- B20 ruthenium monosilicide, (001)-oriented surface, film thickness 4.7 Å: PET-MAD-S 1.6 (machine-learned potential) surface energy per unit area 2.25 J/m^2